At the PBEsol level, rock-salt HfN (space group Fm-3m) shows a bulk modulus B0 of 286 GPa. In experiments on it, the bulk modulus is 306 GPa (rock salt, from single-crystal elastic constants).
At the r2SCAN+rVV10 level, the (001) surface of CsIn2GaSb2Te2 (space group I-4m2) shows a valence band maximum below the vacuum level of 1.96 eV.
According to r2SCAN, Li₂Ta₅Ru₃Ir₃Al₂Sn₃ (space group Imm2, No. 44) has a net magnetic moment μ of 0.00 μB per atom.
According to HSE06, Ge₅SiAs₄ (space group C2/m, No. 12) has a calculated VBM–CBM gap of 1.83 eV.
According to r2SCAN, GdPaZr₄O₁₂ (space group C2/m, No. 12) has a formation energy of -3.76 eV/atom.
At the r2SCAN level, W₂CoIr₃ (space group P2₁/m, No. 11) shows a shear modulus of elasticity of 168 GPa and a Young's modulus E of 432 GPa.
At the r2SCAN+U+rVV10 level, W₂Tc₂O₁₃ (space group C2, No. 5) shows a formation energy of -1.75 eV/atom.
At the r2SCAN level, La₂BeO₄ (space group Pnma, No. 62) shows an EST(h⁺) of 0.63 eV and a self-trapped hole level depth of 1.71 eV.
At the r2SCAN+rVV10 level, RbKCuP (space group Pnma, No. 62) shows a bulk modulus B0 of 22 GPa.
According to r2SCAN+rVV10, Tl₈Al₄Si₂Te₃Se₁₁ (space group P1, No. 1) has a formation energy of -0.64 eV/atom.
According to r2SCAN, MgBe₃O₄ (space group I-42m, No. 121) has a net magnetic moment μ of 0.00 μB per atom.
At the HSE06 level, LiCa₅V₃O₉ (space group C2/m, No. 12) (remark: the magnetic order is undecided) shows a net magnetic moment μ of 0.11 μB per atom.
According to r2SCAN, CaPt₁₂Zn₃ (space group Im-3m, No. 229) has a formation energy of -0.43 eV/atom.
At the PBEsol level, Cu₂₄Ge₇Se (space group Imm2, No. 44) shows a shear modulus of elasticity of 47 GPa and a Young's modulus E of 127 GPa.
At the r2SCAN level, the (0001) surface of HfSe (space group P-6m2, No. 187) shows a WF of 4.89 eV.
According to r2SCAN+rVV10, Rb₂BeSe₂ (space group Ibam, No. 72) has an atomic volume of 28.8 A^3/atom.
According to r2SCAN+rVV10, In₆Al₆SbAs₁₁ (space group P1, No. 1) has a net magnetic moment μ of 0.00 μB per atom.
At the r2SCAN level, Li₁₈CaMg₂Hf₆Zr₆N₂₄ (space group C2/m, No. 12) shows a shear modulus of elasticity of 107 GPa and a Young's modulus E of 258 GPa.
At the HSE06+D3 level, Bi2GeI2 (space group R-3m) shows a calculated VBM–CBM gap of 0.36 eV.
According to r2SCANh, LiBa₃LuSi₂N₆ (space group Cc, No. 9) has a calculated minimum direct energy gap of 2.95 eV, a calculated band gap with SOC of 2.94 eV, a volumetric mass density of 5.66 g/cm^3 and a decomposition energy (negative if stable) of 76 meV atom⁻¹.
At the r2SCAN level, the (10-10) surface of TlTa₆Se₈ (space group P-6, No. 174) shows a surface energy per unit area of 0.67 J/m2.
At the r2SCAN+rVV10 level, Ba₂Mg₂RuO₂ (space group I4/mmm, No. 139) shows a calculated VBM–CBM gap of 0.00 eV.
At the r2SCAN+rVV10 level, NaBiS₂ (sodium bismuth disulfide) (space group Fd-3m, No. 227) shows a volumetric mass density of 5.25 g/cm^3, a decomposition energy (negative if stable) of -95 meV atom⁻¹ and an E_coh per atom of 3.35 eV/atom.
At the r2SCAN level, HgSiSe3 (space group Pnma) shows a bulk modulus B0 of 16 GPa.